| formula | system | theory | remark | net Mo growth per cycle (400 °C) [atoms/nm²] | net Si growth per cycle (400 °C) [atoms/nm²] |
|---|---|---|---|---|---|
| three-step thermal ALD process for MoSi$_{2}$ with a MoCl$_{4}$ dose, a SiCl$_{4}$ dose and a H$_{2}$ dose, in that order, on Mo/Si-terminated tetragonal MoSi$_{2}$(110) | doses: 10 Pa for 2 s then 100 Pa for 10 s then 100 Pa for 10 s, with 5 s purges | a mean-field microkinetic model on RPBE//rev-vdW-DF2 (worse than guessing on published processes) | this model missed its lab check; etching; that may be false, as this functional puts deposition too far uphill; the amount may depend on the film's assumed reach | -1.1 | -2.1 |